Calculated properties

transition-state theory on RPBE with r2SCAN+rVV10's prefactor run on lone Ru adatom on the Au-alloyed Cu(100) surface, with Au in 25% of top-layer sites (remark: not checked against measurements; the adatom is metastable, as it's lower once it enters or rearranges the surface; the added element's arrangement is assumed; the prefactor is assumed, and may be tenfold off) finished: exchange frequency per pathway with a surface atom at 25 °C = 8.3e+06 s⁻¹, exchange frequency per pathway with a surface atom at 100 °C = 1.2e+08 s⁻¹, exchange frequency per pathway with a surface atom at 250 °C = 2.4e+09 s⁻¹, exchange frequency per pathway with a surface atom at 400 °C = 1.3e+10 s⁻¹